monoclinic HfO₂ in P2₁/c, No. 14, v_Hf-v_O associate, on the O site with 3 Hf neighbours at a mean 2.08 Å, net spin 0 μB at charge -2 and 1 μB at charge -3, in a metastable form at charge -2
functional: DD-r2SCAN
(2-/3-) charge transition level above the VBM: 5.38 eV
(2-/3-) charge transition level below the CBM: 1.20 eV